tetragonal Ba₂FeF₆ (space group I4/mmm) (alternating spin-up and spin-down (101) planes) was studied in DFT-PBEsol, where its computed bandgap equals 0.00 eV.
tetragonal NaLaTi₂O₆ (space group P4/mmm) (+2% (100) biaxial strain, out-of-plane dimension fixed) was studied in r2SCAN+rVV10, where its computed bandgap equals 2.29 eV.
RhSb2 (space group P21/c) (+2.4% uniaxial strain along [100]) was studied in hybrid DFT (HSE06), where its computed bandgap equals 0.00 eV.
Within DFT (LDA), hexagonal CaZnSi (space group P6₃/mmc) is found to have a computed bandgap of 0.00 eV.
Within DFT-PBEsol, tetragonal HfAg₃ (space group P4/nmm) (with the lattice vectors of TiAg₃) is found to have a computed bandgap of 0.00 eV.
Within hybrid DFT (HSE06), SrFeRuO6 (space group P-31m) (remark: doubtful: the run may have ended in a false, metastable or unconverged electronic or spin state) is found to have a computed bandgap of 0.00 eV.
Within hybrid DFT (HSE06), orthorhombic LaCuO₃ (space group Ama2) is found to have a computed bandgap of 2.38 eV.
Within MN15-L, tetragonal Mg₃IrAu₂ (space group P4/mmm) is found to have a computed bandgap of 0.00 eV.
Within rSCAN, tetragonal Rb₂MnI₄ (space group I4/mmm) (remark: not the ground state) is found to have a computed bandgap of 2.14 eV.
Within hybrid DFT (HSE06), orthorhombic LaMn₂SiN (space group Cmcm) (under uniaxial strain of +1.5% in the [100] direction, other dimensions fixed) (remark: doubtful: the k-points may have missed a band edge, or a crossing of bands) is found to have a computed bandgap of 0.22 eV.
Within hybrid DFT (HSE06), rhombohedral Mg₃Hg₄Se₂Te₅ (space group R3m) (+1.6% axial strain in the [0001] direction) is found to have a computed bandgap of 0.52 eV.
orthorhombic BaPbTi₂O₆ (space group Pmm2) was studied in HSE12, where its computed bandgap equals 3.69 eV.
Within HISS, Zr5TaRu8Ga2 (space group P2/m) (+0.8% biaxial strain in the (100) plane) is found to have a computed bandgap of 0.00 eV.
monoclinic C₁₀H₈N₂ (space group P2₁/c) (at 4.5 GPa) was studied in DFT (LDA), where its computed bandgap equals 2.73 eV.
Within DFT (LDA), hexagonal CaAuBi (space group P6₃/mmc) (at 4 GPa) is found to have a computed bandgap of 0.00 eV.
Within HSE03, tetragonal Co₃Pt₄Cu (space group P4/mmm) is found to have a computed bandgap of 0.00 eV.
Within BLYP, hexagonal TiCo₇ (space group P-6m2) (remark: doubtful) is found to have a computed bandgap of 0.00 eV.
monoclinic TiRu₂Al₅ (space group Cm) was studied in HSE12s, where its computed bandgap equals 0.00 eV.
monoclinic ordered Rb₁.₅Na₀.₅AuSb (space group Pm) (with the lattice vectors of K₃NaAu₂Sb₂) was studied in hybrid DFT (HSE06), where its computed bandgap equals 1.36 eV.
orthorhombic Mg₂TiSiN₄ (space group Pmc2₁) was studied in hybrid DFT (HSE06), where its computed bandgap equals 3.59 eV.
rhombohedral PbZn₆S₇ (space group R3m) (with the lattice vectors of CdZn₆S₇) was studied in hybrid DFT (HSE06), where its computed bandgap equals 1.48 eV.
Within HSE06+D3(BJ), orthorhombic SbCl₃ (space group Ama2) is found to have a computed bandgap of 3.88 eV.
monoclinic Ba₂C₂Cl (space group C2/c) was studied in DFT (r2SCAN), where its computed bandgap equals 0.00 eV.
L21 GdAg₂In ([110], [001] shear strain component = +4.5%) was studied in DFT-PBEsol, where its computed bandgap equals 0.00 eV.